First-principles data

formula	space group	functional	calculated electronic band gap [eV]
Be2Ge2BiSb3	C2	HISS	0.59
ScPdP	F-43m	r²SCANh	1.06